Formula & Space group & Method & Formation energy from the elements [eV atom⁻¹] \\
\hline
K3BiO & C2/m & r2SCAN+rVV10 & -0.97 \\
TiCoP & Pnma & r²SCAN & -1.13 \\